DFT results

Compound & Symmetry & Case & Functional & Remark & Result \\
\hline
monoclinic CdMnS$_{2}$ & Cm & +1% biaxial strain in the (100) plane, other dimensions held & DFT-HSE06 & - & highest spin magnetic moment among all atomic sites 4.425 μB \\
tetragonal Cs$_{2}$KSnOF$_{5}$ & I4mm & -0.8% uniaxial strain along [110] & DFT-HSE06 & - & atomic volume 20.1 Å^3/atom \\
hexagonal molybdenum monophosphide & P$\bar{6}$m2 & +2.4% shear strain between [11-20] and [0001] & DFT-PBEsol & - & density of states within about 0.2 eV of the Fermi energy 0.386 states/eV per atom; average band velocity magnitude at E$_{F}$ 6.261 10⁵ m/s; strain energy per atom 4.716 meV atom⁻¹; shear component of the stress tensor 4.443 GPa \\
triclinic C$_{17}$H$_{22}$B$_{10}$ & P$\bar{1}$ & at 1 GPa & TASK & doubtful & orientationally averaged effective hole mass (harmonic average) 4.613 m0 \\
cubic VPb & P2$_{1}$3 & - & PET-OMat-S (machine-learned potential) & doubtful: the cell is unstable against strain in DFT & C$_{11}$ 49.64 GPa; C$_{12}$ 25.94 GPa; C$_{44}$ -568.7 GPa \\
rhombohedral MgAl$_{2}$GeO$_{6}$ & R$\bar{3}$ & - & BLYP & - & E$_{f}$ -2.61 eV per atom \\
MoMn3Se4 & P-43m & - & SOGGA & doubtful & atomic volume 20.4 Å^3/atom \\
rhombohedral HgTi$_{2}$C & R$\bar{3}$m & - & RPA@PBEsol & doubtful: it includes the strain energy of another functional's geometry & E$_{f}$ -0.66 eV per atom \\